Compound	Space group	System	Method	Remark	Result
hydroxylated monoclinic ZrO2(-111) with 4.5 bridging OH nm⁻²	-	reaction O-H* + HfCl4 → O-HfCl3* + HCl at a full inhibitor layer of butanethiol (bound by BuSH + OH* → C4H9S* + H2O; 3.0 per nm²), 1.33 nm² cell, gas at 10 Pa	transition-state theory on r²SCAN+rVV10	not checked against measurements; from a constrained structure, not a true saddle; the products lie above the transition state; with estimated vibrations	Arrhenius activation energy at 250 °C, relative to the adsorbed state 1.16 eV; log10 of the prefactor of the reaction from the adsorbed state in s⁻¹ at 250 °C 13.1; log k (base 10, k in s⁻¹) for the surface reaction from the adsorbed state at 250 °C 1.9; log10 of the reaction probability per surface collision at 250 °C 0.0
TiCl4/H:4H-SiC(000-1), with each top-layer C bonded to a single H	-	coverage 1.02 per nm², intact	r²SCAN+rVV10	the gap nearly closes, so it's sensitive to the cell and method	q_ads (Bader, net) -0.09 e; adsorption-induced vacuum level shift 0.44 eV
AlN (wurtzite), Zn content 8.33% and Si content 8.33% of cation sites	-	stress-free, one quasi-random Al40Zn4Si4N48 cell, uniform polarization reversal through the layered hexagonal structure	DFT-PBEsol	not checked against measurements	energy barrier to polarisation reversal, ΔEb 222.3 meV per formula unit; energy difference between the reversed and initial states at fixed dopant positions 0.6 meV per formula unit; Psp (half the switching charge along c) 135.5 μC cm⁻²
decomposition of adsorbed AlH(CH3) to adsorbed AlH and adsorbed CH3 on Al-terminated θ-CuAl2(001)	-	-	RPBE//rev-vdW-DF2	this method puts whole depositions too far uphill	ΔrE for separately adsorbed species 0.24 eV
hydroxylated monoclinic HfO2(-111), with 2.3 terminal OH and 2.3 bridging OH per nm²	-	band of the O-H stretch of hydrogen-bonded OH bonded to two Hf (one mode per cell) at the reacting site after the step O-H* + SiMe2(NMe2)2 → O-SiMe2(NMe2)* + HNMe2, 1.3 nm² cell	DFT-PBEsol	not checked against measurements; the product may have lower forms	surface-normal component of the infrared intensity per cell 29 km/mol
single gas-phase pair of neutral Ti and Sn atoms	-	lowest electronic state found	scalar-relativistic r²SCAN	-	highest occupied molecular orbital (HOMO) energy at r = 0.6 Å -3.74 eV; highest occupied molecular orbital (HOMO) energy at r = 0.7 Å -3.39 eV; highest occupied molecular orbital (HOMO) energy at r = 0.8 Å -2.42 eV; highest occupied molecular orbital (HOMO) energy at r = 0.9 Å -3.88 eV; highest occupied molecular orbital (HOMO) energy at r = 1 Å -3.90 eV; highest occupied molecular orbital (HOMO) energy at r = 1.1 Å -4.17 eV
InGaZnO4 (amorphous, quench rate = 270 K/ps)	-	Zn atom (bonded to 5 O; 3.54 Å from the defect) at an O vacancy (charge 0; the missing O was bonded to 2 In, 1 Ga and 1 Zn; nearest metals Ga at 1.5 Å, Zn at 2.2 Å, In at 2.3 Å, In at 2.8 Å and Ga at 3.3 Å)	LAK on r²SCAN geometries	such values missed their lab check; a learned potential made the glass; the sign means little, as η is near 1	C_Q(⁶⁷Zn) 14.7 MHz
step in which adsorbed Al(C2H5)2 and adsorbed IrF6 react to give adsorbed Al(C2H5)2F and adsorbed IrF5 on Al/Ir-terminated IrAl(110)	-	-	harmonic transition-state theory on rev-vdW-DF2	this method missed its lab check on barriers	log10 of the reverse rate coefficient in s⁻¹ per surface site at 300 °C, for unit coverages of the reacting species -13.4
(0001) surface of β-Si3N4 with 6.0 NH2 nm⁻² and 6.0 NH nm⁻²	-	etch step (*N)2(*NH)Si(NH2) + FNO(g) → (*N)2(*NH)SiF + NH2(NO)(g) (FNO replacing NH2), 1.50 nm² cell	HSE06-D3(BJ)//r²SCAN+rVV10	r2SCAN+rVV10 missed its lab check on barriers; a lower path may exist	intrinsic barrier from the adsorbed state 0.68 eV; ΔETS (relative to the separated reactants) 0.50 eV; energy barrier of the back reaction from the adsorbed products 2.66 eV
Hf0.5Zr0.5O2 (polar orthorhombic Pca2₁) doped with In on 18.8% of the cation sublattice and charge-balanced by vacancies on 4.69% of O sites	-	stress-free, one quasi-random Hf13Zr13In6O61 cell	DFT (LDA)	not checked against measurements; the polar phase is strongly distorted; a more distorted form of the stress-free polar phase is lower	Hill average of the bulk modulus, KH 212 GPa; Hill-averaged shear modulus 86 GPa
HfZrO4	Pc	Cr migration by the interstitial mechanism, an ordered alloy, path: the lowest for long-range travel along one line, charge +3	DFT-PBEsol	a rival form or path lies close; the supercell may bias an open shell's anisotropy; not checked against measurements	lowest eigenvalue of the saddle-point elastic dipole tensor relative to the orientation-averaged ground state (positive for lattice expansion) -11.4 eV; intermediate principal component of the activation elastic dipole, saddle point minus orientation-averaged ground state (positive if it expands the crystal) -6.6 eV; max. principal value of the migration dipole tensor, transition state minus orientational average of the ground state (> 0 for expansion) 7.4 eV
amorphous SiO2 with 4.1 F per nm²	-	(dimethylamino)trimethylsilane adsorbed, 1.45 nm² cell	transition-state theory on r²SCAN+rVV10	not checked against measurements; one patch of a glass that a learned potential made; the slab has a lower form	activation energy of non-dissociative desorption at 250 °C (Arrhenius) 0.54 eV; log₁₀ of the Arrhenius prefactor for desorption of the intact molecule, in s⁻¹, at 250 °C 17.9; base-10 logarithm of the rate constant for desorption of the intact molecule in s⁻¹ at 150 °C 11.5; base-10 logarithm of the rate constant for desorption of the intact molecule in s⁻¹ at 250 °C 12.7